First-principles data

Crystal & Symmetry & System & Functional & Remark & Result \\
\hline
CoAl & Pm$\bar{3}$m, no. 221 & self-supporting film (orientation (110), thickness 0.8 nm), slab of 4 atomic layers, ordered Cl adlayer (8.9 atoms/nm²) on the top surface, 300 K, transport along [001] & r2SCAN on rescaled PBEsol geometries & not checked against measurements; the adsorbed atoms are so close that they probably repel and overlap & G$_{ball}$/W (ΔE$_F$ = -0.2 eV) 9.51 G₀/nm; G$_{ball}$/W (ΔE$_F$ = -0.1 eV) 9.41 G₀/nm; G$_{ball}$/W (ΔE$_F$ = +0.1 eV) 7.16 G₀/nm; G$_{ball}$/W (ΔE$_F$ = +0.2 eV) 6.45 G₀/nm \\
Mo & Im$\bar{3}$m, no. 229 & self-supporting film (orientation (111), thickness 0.18 nm), thickness 2 ML, temperature 300 K, current direction [10$\bar{1}$] & PBEsol on rescaled r2SCAN geometries & not checked against measurements; gapped, so only thermal carriers conduct and the value is very unsure & ballistic Landauer conductance per width 0.000 G₀/nm; ballistic conductance per unit area 0.000 ×10¹⁵ S/m²; ballistic conductance per area normalized to the bulk value 0.000; conductivity relative to bulk at the same constant relaxation time 0.000 \\
RhAl & Pm-3m & free-standing 1.47 nm thick (110) film, 7 atomic layers, 300 K, current along [1-10] & PBEsol on rescaled r2SCAN geometries & not checked against measurements & G$_{ball}$/W (ΔE$_F$ = -0.2 eV) 7.11 G₀/nm; G$_{ball}$/W (ΔE$_F$ = -0.1 eV) 6.78 G₀/nm; G$_{ball}$/W (ΔE$_F$ = +0.1 eV) 7.13 G₀/nm; G$_{ball}$/W (ΔE$_F$ = +0.2 eV) 8.36 G₀/nm \\
Al$_3$Sc & Pm$\bar{3}$m, no. 221 & self-supporting film (orientation (111), thickness 0.71 nm), slab of 3 atomic layers, ordered O adlayer (3.5 atoms/nm²) on the top surface, 300 K, transport along [1$\bar{2}$1] & DFT (r2SCAN) & not checked against measurements & ballistic Landauer conductance per width 3.12 G₀/nm; ballistic conductance per unit area 0.341 ×10¹⁵ S/m²; ballistic conductance per area normalized to the bulk value 0.607; conductivity relative to bulk at the same constant relaxation time 0.285 \\
W & Im-3m & free-standing 0.67 nm thick (110) film, 3 atomic layers, 300 K, current along [1-1-1] & PBEsol on rescaled r2SCAN geometries & not checked against measurements & G$_{ball}$/W (ΔE$_F$ = -0.2 eV) 14.0 G₀/nm; G$_{ball}$/W (ΔE$_F$ = -0.1 eV) 13.6 G₀/nm; G$_{ball}$/W (ΔE$_F$ = +0.1 eV) 12.3 G₀/nm; G$_{ball}$/W (ΔE$_F$ = +0.2 eV) 12.4 G₀/nm \\
NiSi2 & Fm-3m & free-standing 0.62 nm thick (111) film, 6 atomic layers, both faces Si-terminated and cut 0.78 Å above the next Ni layer, with 8 N atoms/nm² adsorbed in an ordered layer on the top face, 300 K, current along [1-21] & DFT (r2SCAN) & not checked against measurements; the adsorbed layer is unstable against desorbing as molecules & G$_{ball}$/W (ΔE$_F$ = -0.2 eV) 4.86 G₀/nm; G$_{ball}$/W (ΔE$_F$ = -0.1 eV) 4.53 G₀/nm; G$_{ball}$/W (ΔE$_F$ = +0.1 eV) 4.16 G₀/nm; G$_{ball}$/W (ΔE$_F$ = +0.2 eV) 3.97 G₀/nm \\
WSi$_2$ & I4/mmm, no. 139 & self-supporting film (orientation (101), thickness 1.19 nm), atomic layers: 12, termination: Si on W (both faces), unrelaxed first interlayer spacing: 0.99 Å, temperature: 300 K, current direction: [010] & RPBE on rescaled r2SCAN geometries & not checked against measurements & ballistic Landauer conductance per width 8.10 G₀/nm; ballistic conductance per unit area 0.523 ×10¹⁵ S/m²; ballistic conductance per area normalized to the bulk value 4.00; conductivity relative to bulk at the same constant relaxation time 2.25 \\
WC & P-6m2 & free-standing 0.99 nm thick (0001) film, 7 atomic layers, both faces W-terminated, 300 K, current along [1-100] & PBEsol on rescaled r2SCAN geometries & not checked against measurements & G$_{ball}$/W (ΔE$_F$ = -0.2 eV) 7.23 G₀/nm; G$_{ball}$/W (ΔE$_F$ = -0.1 eV) 7.02 G₀/nm; G$_{ball}$/W (ΔE$_F$ = +0.1 eV) 6.20 G₀/nm; G$_{ball}$/W (ΔE$_F$ = +0.2 eV) 6.00 G₀/nm \\